Within DFT (PBEsol), trigonal CuRu (P3m1) is found to have a density of 10.81 g/cm³, a mean distance to the nearest neighbour of 2.577 Å, a lattice constant a of 2.626 Å, a lattice constant c of 16.94 Å and a mean distance from the Cu site to its 12 nearest neighbours of 2.613 Å. LiZnF3 (Pnma) was studied in r2SCAN meta-GGA, where its density equals 4.227 g/cm³, its mean distance to the nearest neighbour equals 1.940 Å, its lattice constant a equals 5.230 Å, its lattice constant b equals 7.607 Å, its lattice constant c equals 5.107 Å and its mean distance from the Li site to its 8 nearest neighbours equals 2.324 Å. Within DFT (PBEsol), hexagonal B2Co3Lu (P6/mmm) is found to have a density of 10.05 g/cm³, a mean distance to the nearest neighbour of 2.181 Å, a lattice constant a of 4.894 Å, a lattice constant c of 2.975 Å and a mean distance from the Lu site to its 20 nearest neighbours of 2.863 Å. Experiment gives B2Co3Lu (P6/mmm) a = 4.959, c = 3.035 Å (298 K). orthorhombic HfO8Sn3 (Pmmm) was studied in DFT (PBEsol), where its density equals 7.477 g/cm³, its mean distance to the nearest neighbour equals 2.072 Å, its lattice constant a equals 3.205 Å, its lattice constant b equals 6.763 Å, its lattice constant c equals 6.791 Å and its mean distance from the Hf site to its 6 nearest neighbours equals 2.071 Å. Within PBE+D3(BJ), tetragonal INa (I4_1/amd) is found to have a density of 3.567 g/cm³, a mean distance to the nearest neighbour of 3.098 Å, a lattice constant a of 4.381 Å, a lattice constant c of 14.55 Å and a shortest distance from Na to another atom of 3.098 Å. Experimentally, INa (Fm-3m) has a density of 3.67 g/cm³ (nominal density). hexagonal ReSSe (P6_3mc) was studied in PBE+D3(BJ), where its density equals 9.207 g/cm³, its mean distance to the nearest neighbour equals 2.434 Å, its lattice constant a equals 3.135 Å, its lattice constant c equals 12.60 Å and its mean distance from the Re site to its 6 nearest neighbours equals 2.470 Å. Within DFT (PBEsol), YCu (Pm-3m) is found to have a density of 6.333 g/cm³, a mean distance to the nearest neighbour of 2.961 Å, a lattice constant a of 3.419 Å and a mean distance from the Cu site to its 8 nearest neighbours of 2.961 Å. In experiments on it, a = 3.476 Å (CsCl type, 298 K). Within DFT (PBEsol), orthorhombic ordered Ge0.9Sn0.1 (Imm2) is found to have a density of 5.337 g/cm³, a mean distance to the nearest neighbour of 2.477 Å, a lattice constant a of 4.081 Å, a lattice constant b of 20.41 Å, a lattice constant c of 5.770 Å and a mean distance from the Sn site to its 4 nearest neighbours of 2.612 Å. Within DFT (PBE), orthorhombic CoNaO2 (Pmmn) is found to have a density of 4.427 g/cm³, a mean distance to the nearest neighbour of 1.996 Å, a lattice constant a of 2.846 Å, a lattice constant b of 4.819 Å, a lattice constant c of 6.231 Å and a shortest distance from Co to another atom of 1.883 Å. Within DFT (PBEsol), tetragonal CFe4SnZr2 (P4/mmm) is found to have a density of 8.646 g/cm³, a mean distance to the nearest neighbour of 2.526 Å, a lattice constant a of 4.162 Å, a lattice constant c of 5.948 Å and a mean distance from the Zr site to its first shell of neighbours of 2.667 Å. Within DFT (PBE), trigonal MoN2Ru (P-3m1) (remark: doubtful: the cells may differ in a second way, such as a distortion that only some of them made, so their differences needn't come from the stated change) is found to have a density of 9.378 g/cm³, a mean distance to the nearest neighbour of 2.163 Å, a lattice constant a of 5.735 Å and a lattice constant c of 5.596 Å. trigonal Cl2CsTl (P-3m1) was studied in DFT (PBE), where its density equals 4.321 g/cm³, its mean distance to the nearest neighbour equals 3.358 Å, its lattice constant a equals 4.689 Å, its lattice constant c equals 8.237 Å and its mean distance from the Cl site to its 6 nearest neighbours equals 3.404 Å.